Calculated properties

Task: estimate the r2SCAN with HSE06's shift result for IGTO glass (In:Sn:Ga = 69:16:15) (remark: a learned potential made the glass).
Answer: n at 633 nm 2.099

Task: estimate the r2SCAN with HSE06's shift result for Sn–Ge–Se glass (12 at.% Sn, 16 at.% Ge and 72 at.% Se) (remark: a learned potential made the glass).
Answer: n at 1550 nm 2.536

Task: estimate the DFT (r2SCAN) result for Ni–Ti–N glass (80 at.% Ni, 6 at.% Ti and 14 at.% N) (remark: a learned potential made the glass).
Answer: gravimetric density 8.106 g/cm^3, mean coordination number 11.2, average bond length d_avg 2.452 Å and formation energy relative to the pure elements 0.0110 eV per atom

Q: What does r2SCAN with HSE06's shift give for tantalum lanthanum scandium oxide glass (La/(Ta+La+Sc) = 0.15, Sc/(Ta+La+Sc) = 0.15) (remark: a learned potential made the glass)?
A: The computed optical band gap E_g from the Tauc plot is 4.84 eV and the n at 633 nm is 2.076.

Q: What does DFT (r2SCAN) give for hafnium aluminum oxide glass (Al/(Hf+Al) = 0.41) (remark: a learned potential made the glass)?
A: The static relative permittivity ε_r is 17.3.

Task: estimate the r2SCAN+rVV10 result for silicon strontium yttrium oxide glass (Sr/(Si+Sr+Y) = 0.29, Y/(Si+Sr+Y) = 0.13) (remark: a learned potential made the glass).
Answer: gravimetric density 3.439 g/cm^3, Young's modulus of elasticity 67.2 GPa, average number of nearest neighbors per cation 5.11, average bond length d_avg 2.105 Å and formation energy relative to the pure elements -3.24 eV per atom

Q: What does DFT (r2SCAN) give for amorphous Fe80B13Hf7 (remark: a learned potential made the glass)?
A: The gravimetric density is 8.307 g/cm^3, the mean coordination number is 12.3, the average bond length d_avg is 2.555 Å and the formation energy relative to the pure elements is 0.0325 eV per atom.

Q: What does r2SCAN with HSE06's shift give for hafnium aluminum zirconium silicon oxide glass (Al/(Hf+Al+Zr+Si) = 0.29, Zr/(Hf+Al+Zr+Si) = 0.23, Si/(Hf+Al+Zr+Si) = 0.12) (remark: a learned potential made the glass)?
A: The computed optical band gap E_g from the Tauc plot is 5.59 eV and the n at 633 nm is 1.922.

Q: What does r2SCAN with HSE06's shift give for silicon boron aluminum oxide glass (B/(Si+B+Al) = 0.24, Al/(Si+B+Al) = 0.17) (remark: a learned potential made the glass)?
A: The computed optical band gap E_g from the Tauc plot is 7.38 eV and the n at 633 nm is 1.476.

Q: What does r2SCAN with HSE06's shift give for HfAlYScON glass (16.4 at.% Hf, 11.9 at.% Al, 7 at.% Y, 5.8 at.% Sc, 37.1 at.% O and 21.8 at.% N) (remark: a learned potential made the glass)?
A: The computed optical band gap E_g from the Tauc plot is 3.82 eV and the n at 633 nm is 2.198.

Task: estimate the DFT (r2SCAN) result for aluminum phosphorus boron silicon oxide glass (P/(Al+P+B+Si) = 0.27, B/(Al+P+B+Si) = 0.26, Si/(Al+P+B+Si) = 0.16) (remark: a learned potential made the glass).
Answer: static relative permittivity ε_r 4.28

Task: estimate the DFT (r2SCAN) result for aluminum titanium hafnium oxide glass (Ti/(Al+Ti+Hf) = 0.29, Hf/(Al+Ti+Hf) = 0.14) (remark: a learned potential made the glass).
Answer: static relative permittivity ε_r 15.6

Q: What does r2SCAN with HSE06's shift give for indium aluminum silicon tin oxide glass (Al/(In+Al+Si+Sn) = 0.2, Si/(In+Al+Si+Sn) = 0.06, Sn/(In+Al+Si+Sn) = 0.06) (remark: a learned potential made the glass)?
A: The n at 633 nm is 1.992.

Q: What does r2SCAN+rVV10 give for amorphous Ga43Mg22Zn22Sn13 oxide (remark: a learned potential made the glass)?
A: The gravimetric density is 5.164 g/cm^3, the Young's modulus of elasticity is 114 GPa, the average number of nearest neighbors per cation is 4.78, the average bond length d_avg is 1.973 Å and the formation energy relative to the pure elements is -2.06 eV per atom.

Task: estimate the r2SCAN with HSE06's shift result for hafnium aluminum lanthanum titanium oxide glass (Al/(Hf+Al+La+Ti) = 0.25, La/(Hf+Al+La+Ti) = 0.23, Ti/(Hf+Al+La+Ti) = 0.19) (remark: a learned potential made the glass).
Answer: computed optical band gap E_g from the Tauc plot 4.58 eV and n at 633 nm 2.023

Q: What does r2SCAN with HSE06's shift give for Si–N–O glass (74 at.% Si, 17 at.% N and 9 at.% O, 2.383 g/cm3) (remark: a learned potential made the glass; this method failed a lab check: refractive index)?
A: The n at 633 nm is 3.537.